Computed values

Q: What does r²SCAN give for a near-interface oxygen vacancy with H and F added to it in the a-SiO$_2$/a-InGaZnO$_4$ stack (model 2) (at a depth of 1.7 Å in amorphous SiO$_2$ from interface 1) (remark: one site in one model; shallow levels aren't counted; the defect moves or rebonds away from this site)?
A: The equilibrium charge state for E$_F$ = E$_{VBM}$ of a-InGaZnO$_4$ is 2 e and the stable charge state with the Fermi level at the conduction band minimum of a-InGaZnO$_4$ is 0.00 e.